Simulation summary

Task: estimate the r²SCAN result for delafossite LuAgO2 [R-3m].
Answer: atomic volume 15.6 Å³ per atom

Q: What does HSE06 with spin–orbit coupling give for mobile electrons in huntite-type YSc3(BO3)4 (remark: The electrons are so heavy that they may hop rather than move in bands, which the calculation assumes)?
A: The maximum PF/τ at 300 K is 16 ×10¹⁰ W/(m K² s), the maximum PF/τ at 600 K is 20 ×10¹⁰ W/(m K² s) and the maximum PF/τ at 900 K is 19 ×10¹⁰ W/(m K² s).